## zinc-blende AlAs in F-43m, #216
r2SCAN, from the elastic constants results
longitudinal sound speed of a polycrystal: 6.06 km/s
shear sound speed of a polycrystal: 3.49 km/s
Debye temperature from the elastic constants: 403 K
experiment: longitudinal speed of sound 5.7 km/s (approximate, derived from GaAs/AlAs superlattice line frequencies with elastic model, along growth axis, Raman folded acoustic phonons), Debye temperature 400 K (sphalerite)

## FeMn2O5 in Cmcm, #63
r2SCAN+rVV10, from the elastic constants results
longitudinal sound speed of a polycrystal: 7.47 km/s
shear sound speed of a polycrystal: 3.68 km/s
Debye temperature from the elastic constants: 551 K

## AlSiCN in P3m1, #156
r2SCAN, from the elastic constants results
longitudinal sound speed of a polycrystal: 11.49 km/s
shear sound speed of a polycrystal: 6.99 km/s
Debye temperature from the elastic constants: 1050 K

## Zn2SiO4-III in Pnma
r2SCAN, from the elastic constants results
longitudinal sound speed of a polycrystal: 5.71 km/s
shear sound speed of a polycrystal: 3.01 km/s
Debye temperature from the elastic constants: 431 K
experiment: Zn2SiO4 (willemite, R-3): Debye temperature 815 K (298 K, calorimetric, effective value from heat capacity at room temperature)

## TiMgN2 in P2/c, #13
r2SCAN, from the elastic constants results
longitudinal sound speed of a polycrystal: 9.90 km/s
shear sound speed of a polycrystal: 6.21 km/s
Debye temperature from the elastic constants: 947 K

## SnGa2CaAs4 in I-42m, #121
r2SCAN+rVV10, from the elastic constants results
longitudinal sound speed of a polycrystal: 4.01 km/s
shear sound speed of a polycrystal: 1.70 km/s
Debye temperature from the elastic constants: 191 K

## SnCdCs2Te4 in I-42m, #121
r2SCAN, from the elastic constants results
longitudinal sound speed of a polycrystal: 2.33 km/s
shear sound speed of a polycrystal: 1.32 km/s
Debye temperature from the elastic constants: 125 K

## InGa2N3 in Cmc21
r2SCAN, from the elastic constants results
longitudinal sound speed of a polycrystal: 6.76 km/s
shear sound speed of a polycrystal: 3.73 km/s
Debye temperature from the elastic constants: 531 K

## CuGa2AsS2 in I-4m2
r2SCAN, from the elastic constants results
longitudinal sound speed of a polycrystal: 5.32 km/s
shear sound speed of a polycrystal: 2.94 km/s
Debye temperature from the elastic constants: 355 K

## orthorhombic HfCaO3
r2SCAN, from the elastic constants results
longitudinal sound speed of a polycrystal: 6.61 km/s
shear sound speed of a polycrystal: 3.81 km/s
Debye temperature from the elastic constants: 539 K

## La2B4O9 in P-1, #2
r2SCAN, from the elastic constants results
longitudinal sound speed of a polycrystal: 6.97 km/s
shear sound speed of a polycrystal: 3.89 km/s
Debye temperature from the elastic constants: 586 K

## HfS2 in Pnma
r2SCAN, from the elastic constants results
longitudinal sound speed of a polycrystal: 4.40 km/s
shear sound speed of a polycrystal: 2.06 km/s
Debye temperature from the elastic constants: 251 K